Computed values

[r2SCAN] V5W4Mn (P4/mmm): Bader volume averaged over V sites = 10.5 Å³, Bader volume averaged over W sites = 18.8 Å³, Bader volume averaged over Mn sites = 14.8 Å³
[r²SCAN+rVV10 shifted to the HSE06 gap] Rb2YInCl6 (P21/c): long-wavelength index of refraction = 1.76, ε_inf = 3.10, 589 nm refractive index = 1.80, Δn(λ → ∞) = 0.012, refractive-index anisotropy at 589 nm = 0.012, V-number = 23
[r2SCAN] DyPtBi (F-43m): CIE 1976 lightness = 76, CIE a* = 0.00, CIELAB b* = -3, chroma C* = 3
[r2SCAN] WMnB (Pnma): shortest Mn–B bond length = 2.14 angstrom, shortest W–B bond length = 2.35 angstrom
[r²SCAN+rVV10] C16H14O4 (Cc): shortest C–H bond length = 1.08 angstrom, shortest C–O bond length = 1.22 angstrom, shortest C–C distance = 1.38 angstrom
[r2SCAN] CsCl-type MnHg (Pm-3m): ε2 at 3 eV excluding the intraband (Drude) term = 18, ε2 at 5 eV excluding the intraband (Drude) term = 7.1
[r2SCAN] La2Au6Ge3 (P-62m): formation enthalpy = -0.58 eV/atom
[r²SCAN+rVV10] C5H8S2 (P21/c): dE_g/dP = -83.1 meV/GPa, theoretical V(dE_g/dV) = 1.05 eV, theoretical direct-gap volume deformation potential aV = 0.89 eV, bulk modulus under hydrostatic loading = 12.7 GPa
[r2SCAN] C10H16BrCuN4Se2 (C2/c): r²SCAN bandgap excluding SOC = 3.14 eV
[r²SCAN+rVV10] Ho5PdBi2 (Pnma): mean atomic volume = 27.1 Å^3/atom
[r2SCAN] Cs2CuPu3O12 (C2/m): Fermi-level density of states g(EF) in the presence of SOC = 0.10 per eV per atom
[r2SCAN] RhCuB (Fdd2): spectral reflectance R(λ) at 450 nm = 48 %, spectral reflectance R(λ) at 550 nm = 50 %, spectral reflectance R(λ) at 633 nm = 50 %, spectral reflectance R(λ) at 650 nm = 50 %
[r2SCAN] Zr3NiIrPdAl3 (P-6): formation enthalpy = -0.85 eV/atom
[r²SCAN+U] Sr2YFeO5 (Cmc21): shortest Fe–O bond length = 1.87 angstrom, shortest Y–O bond length = 2.25 angstrom, shortest Sr–O bond length = 2.52 angstrom
[r²SCAN + spin-orbit coupling] Tl3Pb2TaS6 (C2/m): r2SCAN+SOC band gap = 1.04 eV
[HSE06] CsK2AgS2 (Pnnm): theoretical smallest valence-to-conduction band separation at the same k-point = 3.67 eV, bandgap calculated with spin–orbit coupling (SOC) = 3.34 eV